Calculated properties

Crystal  System  Method  Sn-Cl distance at the transition state (a bond that the reaction forms) [Å]  O-H distance at the transition state (a bond that the reaction forms) [Å]  Cl-H distance at the transition state (a bond that the reaction breaks) [Å]  Lower bound on the transition state's imaginary frequency [cm-1]
(101)-oriented α-cristobalite SiO₂ with 4.9 single surface silanol groups per square nanometer  etch step (*O)3SnF + HCl(g) → (*O)2SnClF···*OH (HCl adding across the Sn-O back bond; Sn in place of the reacting Si atom), simulation cell of 1.63 nm²  r2SCAN+rVV10  2.68  1.47  1.40  269